DFT results

Crystal & Space group & System & Functional & Remark & Result \\
\hline
Ruddlesden–Popper Ba$_{3}$Zr$_{2}$O$_{7}$ & - & sheared by +3% between the [110] and [001] axes & GGA-PBEsol & - & average nearest-neighbor distance 2.255 angstrom; shortest bond length from O to its first coordination sphere 2.086 angstrom; distance from oxygen to the furthest atom in its first coordination sphere 2.119 angstrom \\
GeSc$_{2}$Se$_{2}$Te$_{2}$ & - & freestanding sheet & rVV10 & - & average nearest-neighbor distance 2.734 angstrom; vertical distance between the top and bottom atoms 11.20 angstrom; cell length a 4.022 angstrom; lattice parameter b 6.947 angstrom; average Sc-site bond length (6 nearest neighbors) 2.900 angstrom \\
Pb$_{3}$ZrTi$_{2}$O$_{9}$ & No. 25 & -4.5% (010) biaxial strain, out-of-plane dimension fixed & GGA-PBEsol & - & average nearest-neighbor distance 2.011 angstrom; shortest bond length from Zr to its first coordination sphere 1.926 angstrom; distance from zirconium to the furthest atom in its first coordination sphere 2.153 angstrom \\
ordered W$_{0.75}$Mo$_{0.25}$Te$_{2}$ & No. 6 & +3% (001) biaxial strain, out-of-plane dimension fixed & PBE+D3(BJ) & - & average nearest-neighbor distance 2.759 angstrom; shortest bond length from W to its first coordination sphere 2.712 angstrom; distance from tungsten to the furthest atom in its first coordination sphere 2.935 angstrom \\
ZrVP$_{2}$Cl$_{2}$ & - & freestanding sheet & LDA & - & average nearest-neighbor distance 2.401 angstrom; vertical distance between the top and bottom atoms 3.115 angstrom; cell length a 3.368 angstrom; lattice parameter b 5.909 angstrom; average P-site bond length (3 nearest neighbors) 2.397 angstrom \\
As1 Br1 Hg2 & P3m1, No. 156 & - & GGA-PBEsol & doubtful & average nearest-neighbor distance 2.644 angstrom \\
ZrHfSiGe & No. 47 & at the lattice parameters of ZrTiSiGe & r²SCAN & - & average nearest-neighbor distance 2.685 angstrom; average Hf-site bond length (12 nearest neighbors) 2.922 angstrom \\
AlI3O9 & P63 & on the lattice of FeI3O9 & GGA-PBE & - & average nearest-neighbor distance 1.880 angstrom; average Al-site bond length (6 nearest neighbors) 1.952 angstrom \\
MgSe & P63mc & on the lattice of MgS & GGA-PBE & - & average nearest-neighbor distance 2.464 angstrom; average Se-site bond length (4 nearest neighbors) 2.465 angstrom \\
Hf$_{3}$Zr$_{3}$N$_{4}$O$_{6}$ & No. 8 & sheared by +1.5% between the [001] and [100] axes & r²SCAN & - & average nearest-neighbor distance 2.077 angstrom; shortest bond length from Hf to its first coordination sphere 2.062 angstrom; distance from hafnium to the furthest atom in its first coordination sphere 2.300 angstrom \\
Zr$_{2}$TaCo$_{3}$ & No. 8 & at the lattice parameters of Ti$_{2}$TaCo$_{3}$ & GGA-PBEsol & - & average nearest-neighbor distance 2.417 angstrom; mean distance between the Zr site and its first-shell neighbors 2.667 angstrom \\
HfCl4 & P2/c & -3% uniaxial strain along [001], other dimensions held & PBE+D3(BJ) & - & average nearest-neighbor distance 2.370 angstrom; shortest bond length from Hf to its first coordination sphere 2.306 angstrom; distance from hafnium to the furthest atom in its first coordination sphere 2.649 angstrom \\
PdIr$_{3}$SiGe$_{3}$ & No. 6 & at the lattice parameters of PdNi$_{3}$SiGe$_{3}$ & GGA-PBEsol & - & average nearest-neighbor distance 2.387 angstrom; average Ir-site bond length (10 nearest neighbors) 2.579 angstrom \\
BaSrTi$_{2}$O$_{6}$ & No. 123 & sheared by +1.5% between the [110] and [001] axes & r²SCAN & - & average nearest-neighbor distance 2.110 angstrom; shortest bond length from O to its first coordination sphere 1.934 angstrom; distance from oxygen to the furthest atom in its first coordination sphere 2.023 angstrom \\
MnSnTi$_{2}$O$_{6}$ & No. 146 & at the lattice parameters of MnCoTi$_{2}$O$_{6}$ & GGA-PBEsol & - & average nearest-neighbor distance 1.903 angstrom; average Sn-site bond length (6 nearest neighbors) 2.376 angstrom \\
FePtNi$_{6}$ & No. 123 & sheared by +2.25% between the [100] and [001] axes & GGA-PBEsol & - & average nearest-neighbor distance 2.448 angstrom; shortest bond length from Ni to its first coordination sphere 2.425 angstrom; distance from nickel to the furthest atom in its first coordination sphere 2.595 angstrom \\
anti-Ruddlesden-Popper Ba$_{4}$Sb$_{2}$O & No. 139 & uniaxial ε_[110] = +3%, ε$_{⊥}$ = 0 & r²SCAN & - & average nearest-neighbor distance 3.052 angstrom; shortest bond length from O to its first coordination sphere 2.677 angstrom; distance from oxygen to the furthest atom in its first coordination sphere 2.677 angstrom \\
Na$_{2}$Li$_{2}$OSe & No. 160 & at the lattice parameters of Na$_{2}$Li$_{2}$OTe & GGA-PBEsol & - & average nearest-neighbor distance 2.335 angstrom; average Se-site bond length (8 nearest neighbors) 2.799 angstrom \\
HfSn$_{2}$Se$_{6}$ & - & freestanding sheet, biaxial in-plane strain ε = -0.75% & GGA-PBEsol & - & average nearest-neighbor distance 2.677 angstrom; vertical distance between the top and bottom atoms 3.218 angstrom; shortest bond length from Hf to its first coordination sphere 2.663 angstrom; distance from hafnium to the furthest atom in its first coordination sphere 2.692 angstrom \\
Sr$_{2}$HfMnO$_{6}$ & No. 123 & at the lattice parameters of Sr$_{2}$HfTiO$_{6}$ & GGA-PBEsol & - & average nearest-neighbor distance 2.109 angstrom; average Mn-site bond length (6 nearest neighbors) 1.962 angstrom \\
GaSBr & Pmmn & -3.6% uniaxial strain along [010], other dimensions held & PBE+D3(BJ) & - & average nearest-neighbor distance 2.467 angstrom; shortest bond length from S to its first coordination sphere 2.428 angstrom; distance from sulfur to the furthest atom in its first coordination sphere 2.453 angstrom \\
BaMnSb2 & I4/mmm & +1.8% shear strain between [110] and [001] & GGA-PBE & not the ground state & average nearest-neighbor distance 3.057 angstrom; shortest bond length from Sb to its first coordination sphere 2.737 angstrom; distance from antimony to the furthest atom in its first coordination sphere 3.174 angstrom \\
CsKCa$_{2}$As$_{2}$ & No. 47 & at the lattice parameters of CsKCa$_{2}$P$_{2}$ & GGA-PBEsol & - & average nearest-neighbor distance 3.060 angstrom; mean distance between the As site and its first-shell neighbors 2.927 angstrom \\
InAlPSb & No. 156 & +2.25% (11-20) biaxial strain, out-of-plane dimension fixed & GGA-PBEsol & - & average nearest-neighbor distance 2.526 angstrom; shortest bond length from Sb to its first coordination sphere 2.668 angstrom; distance from antimony to the furthest atom in its first coordination sphere 2.875 angstrom \\